Simulation summary

At the r²SCAN level, Ca6BiAsN2 (Fm-3m, cubic) shows a static permittivity of 30.3. According to r2SCAN+rVV10, PbO (P4/nmm, tetragonal) has a static permittivity of 15.8. In the lab, it shows a static permittivity of 25.9 (tetragonal, 298 K). According to r²SCAN, Ba(SCN)2 (Pmn21) has a static permittivity of 6.9. According to r²SCAN, Cs2KAsO4 (Imm2, orthorhombic) has a static permittivity of 7.0. At the r²SCAN level, Na3Li5Si2O8 (Cc) shows a static permittivity of 8.2. At the r2SCAN+rVV10 level, Rb2MgGeCl6 (R-3) shows a static permittivity of 16.4. According to r2SCAN+rVV10, La2SnS4 (Cc, monoclinic) has a static permittivity of 27.3. At the r2SCAN+rVV10 level, La3AsO4(AsO4)(N3) (P1) shows a static permittivity of 18.1.